r²SCAN run on Cu (Fm-3m), cleavage along a (111) plane doped with In at Cu sites, indium sheet concentration 6.03/nm², equivalent to 1 in every 3 primitive planar cells, neutral supercell, split at an interlayer distance of 2.06 Å finished: rigid separation energy (at a rigid opening of 0.25 Å) = 0.208 J/m², rigid separation energy (at a rigid opening of 0.45 Å) = 0.514 J/m², rigid separation energy (at a rigid opening of 0.65 Å) = 0.831 J/m², rigid separation energy (at a rigid opening of 0.9 Å) = 1.186 J/m², rigid separation energy (at a rigid opening of 1.4 Å) = 1.695 J/m², rigid separation energy (at a rigid opening of 2.2 Å) = 2.073 J/m²